DFT results

CsTlI4 (P21/c), Cl substituting for I (3-fold site), 1 in 16
functional: r2SCAN+D3(BJ)-ATM
energy of substitution: -0.44 eV

Ta2NiAl3 (R-3m), Pb substituting for Al, 1 in 12
functional: r2SCAN+SOC
energy of substitution: 2.81 eV

MgHg3Te4 (P-43m), Ag substituting for Hg, 1 in 12
functional: PET-OMAD-S (machine-learned potential)
energy of substitution: 0.48 eV

TlSe-type In0.5Ga0.5Te, Ge-for-Te substitution (GeTe), 1 in 16
functional: HSE06
energy of substitution: 2.12 eV